Formula; Space group; System; Functional; Remark; Result
In3Au2PtSc3; P31m, #157; substitutional Mg on the In site (MgIn), 1 in 9; DFT (r2SCAN); -; substitutional energy 0.35 eV
GaZnZr4; P4/mcc, #124; neutral antisite Zr on the Zn sublattice (ZrZn), 24-atom cell; DFT-PBEsol; doubtful: the average over energy may be far from the value at the Fermi level itself, and can even change the other way; electronic density of states near the Fermi level (within about 0.4 eV) 1.022 states/eV per atom
La2SrS2F4; I4/mmm, #139; (100) facet, 4.0 Å film; HISS; -; calculated minimum direct energy gap 4.956 eV
LaAl3Ge2; P63/mmc; Cd substituting for Al (7-fold site), 1 in 18; rev-vdW-DF2; doubtful: it includes the strain energy of another functional's geometry; substitutional energy 0.40 eV
CoIrTiSi; F-43m, #216; -; SevenNet-0 (machine-learned potential); not the ground state; mean atomic volume 13.0 Å³ per atom
ZnPdLa2; P2_1/m, #11; (110) facet, 10.6 Å film; rev-vdW-DF2; -; electronic density of states near the Fermi level (within about 0.2 eV) 1.088 states/eV per atom
divanadium phosphide (V2P); Pnma, #62; -; DFT (LDA); -; electronic density of states near the Fermi level (within about 0.4 eV) 0.843 states/eV per atom
YLaSeS; R3m, #160; neutral Y monovacancy (VY), 28-atom cell, from the pure elements; hybrid DFT (HSE06); doubtful: it includes the strain energy of another functional's geometry; formation energy 1.76 eV
V16SiC4; C2/m, #12; neutral vanadium monovacancy (v(V)) (site 3 of 6), 42-atom cell; DFT (r2SCAN); doubtful: a label or description may not fit the structure that was computed; average nearest-neighbor outward relaxation at the defect site 0.108 Å
Ga4Pt5Ba2; Fmmm, #69; neutral Pt monovacancy (VPt) (site 1 of 3), 33-atom cell; DFT (r2SCAN); -; electronic density of states near the Fermi level (within about 0.4 eV) 0.381 states/eV per atom
Cu4Hf3Si2; P-62m, #189; -; DFT (r2SCAN); -; formation energy -0.53 eV atom⁻¹
ordered Na0.5Li0.5PoSeS; F222, #22; -; TM; doubtful: it includes the strain energy of another functional's geometry; mixing energy relative to NaPoSeS and LiPoSeS in the I-4m2 structure 3.461 meV per atom
ordered In0.25Ga0.75Sb; Pmm2, #25; neutral antisite In on the Ga sublattice (InGa) (site 1 of 2), 32-atom cell; DFT-PBEsol; -; calculated HOMO-LUMO gap 0.000 eV
AlCo3Zr2; P6_3/mmc, #194; -; PET-OMat-S (machine-learned potential); -; "GH 70.97 GPa; E_VRH 185.6 GPa; C11 293.8 GPa; C12 76.73 GPa; C13 102.6 GPa; C33 293.4 GPa"
Bi3Pt2Te; P-3, #147; substitutional Mo on the Bi site (MoBi), 1 in 18; HLE17; -; electronic density of states near the Fermi level (within about 0.4 eV) 0.519 states/eV per atom
ordered Cd0.75Hg0.25Se0.5Te0.5; Cmm2, #35; substitutional As on the Te site (AsTe), 1 in 8; MACE-MPA-0 (machine-learned potential); -; substitutional energy 0.82 eV